When [Fe(C10H12N2O8)(H2O)]⁻(aq) (pentagonal bipyramidal, sextet, ligand bound by 2 amine N and 4 carboxyl O; ligand, in any protonation state: ethylenediaminetetraacetate) is calculated with ωB97M-V/SMD//B3LYP-D4 with no outer waters (remark: a ligand is largely a radical, so the oxidation state is only formal), the IAO charge on Fe is 1.84 e, the intrinsic atomic orbital charge on the ethylenediaminetetraacetate ligand is -2.92 e, the IAO-derived charge of the aquo ligand is 0.08 e, the max q_IAO(H) is 0.428 e and the Fe spin population is 4.27.